- underdense amorphous InGaZnO4 of density 5.24 g/cm³, O atom (bonded to 1 In, 1 Ga and 1 Zn; 2.96 Å from the defect) at an O vacancy holding one H (charge -1; as H on metal; the missing O was bonded to 1 In and 2 Zn; nearest metals Zn at 1.9 Å, In at 2.4 Å, Zn at 2.8 Å, Ga at 3.2 Å and Ga at 3.4 Å): DFT-r2SCAN (remark: such values missed their lab check; a learned potential made the glass; metals trap two of the electrons, and in HSE06 such forms are almost never as stable as charge +1) ¹⁷O C_Q 4.34 MHz, quadrupolar asymmetry 0.72